Calculated properties

[TiO(H2PO4)2(H2O)3](aq), distorted octahedral, singlet, ligand bound by 2 phosphoryl O, protonated at phosphoryl O ×4; ligand, in any protonation state: phosphate | ωB97M-V/SMD//B3LYP-D4 with no outer waters | lowest Wiberg bond order from Ti to the ligand's phosphoryl O: 0.53 | highest Wiberg bond order from Ti to the ligand's phosphoryl O: 0.58 | Wiberg bond order from Ti to oxo: 1.98 | lowest Wiberg bond order from Ti to water: 0.15 | highest Wiberg bond order from Ti to water: 0.36